R-3m BaTiF6(10-10) on Pnna GeAsSe(001); r²SCAN+rVV10 with HSE06 band edges; VBO (BaTiF6 relative to GeAsSe) -4.36 eV; CBO (BaTiF6 relative to GeAsSe) 0.00433 eV
half-Heusler YNiSb(110) on top of tetragonal ZrO2(100); r²SCAN+rVV10; work per unit area to separate the interface into two free surfaces 1.46 J m-2; shortest film–substrate distance 1.94 Å; interface dipole Δ 0.738 eV
junction between Cd0.25Mg0.75S0.8125Se0.1875 and InxAl1−xP (x = 0.375), pseudomorphic on GaAs0.8125P0.1875(110); HSE06 + spin-orbit coupling (remark: this method failed a lab check: barrier for electrons); CBO (In0.375Al0.625P relative to Cd0.25Mg0.75S0.8125Se0.1875) -0.0114 eV
Fm-3m LiF(100) on R-3m YOF(0001); r²SCAN+rVV10 with HSE06 band edges; VBO (LiF relative to YOF) -2.28 eV; CBO (LiF relative to YOF) 2.91 eV